Computed values

compound, case, theory, remark, result
amorphous Al2O3 surface with OH at an areal density of 7.2 nm⁻², "I atom (in I3Si; bonded to Si; one of 3 alike) of reacted SiI4 (split into I3Si (on O) and I (with no bond to the surface)), surface coverage 0.90 nm⁻²", HSE06 ΔSCF on r2SCAN+rVV10 geometries, "its lab check passed, but had no case like this; one small patch, and a learned potential made the glass; the surface is metastable, as it has a lower form; other products may be lower", "I 3d5/2 binding energy (referenced to the vacuum level of the adsorbate-free surface, calibrated to one measured line) 625.36 eV"
"SiO2(101) (α-cristobalite, single SiOH: 4.9 nm⁻²)", "I atom (in HHfI2O; bonded to Hf; one of 2 alike) of the adsorbed product of the step O-HfI3* + H2O → O-HfI2(OH)* + HI (earlier: HfI4 binds at O-H and loses I as HI), surface coverage 0.61 nm⁻²", r2SCAN ΔSCF on r2SCAN+rVV10 geometries, "its lab check passed, but had no case like this; the product may have lower forms", "I 3d5/2 binding energy (referenced to the vacuum level of the adsorbate-free surface, calibrated to one measured line) 625.32 eV"
O(2×2)/Ru(0001) surface with hcp-site O at 1/4 ML coverage, "I atom (in HISi; bonded to Si, and to Ru of the surface) of reacted SiH2I2 (split into HISi (on O and Ru), H (on Ru) and I (on Ru)), surface coverage 0.99 nm⁻²", r2SCAN ΔSCF on r2SCAN+rVV10 geometries, "its lab check passed, but had no case like this; other products may be lower", "I 3d5/2 binding energy (referenced to the Fermi level, calibrated to one measured line) 619.36 eV"
Ir(111) (clean surface), "I atom (bonded to 3 Ir of the surface) of reacted HfI4 (split into HfI3 (on Ir) and I (on Ir)), surface coverage 0.98 nm⁻²", r2SCAN ΔSCF on r2SCAN+rVV10 geometries, "its lab check passed, but had no case like this; other products may be lower", "I 3d5/2 binding energy (referenced to the Fermi level, calibrated to one measured line) 619.81 eV"